First-principles data

monoclinic SnSiS2Te2 (No. 4) by MS0 (remark: doubtful: it includes the strain energy of another functional's geometry) -> energy of mixing from SiSTe and SnSTe in the P21/c structure -5.801 meV/atom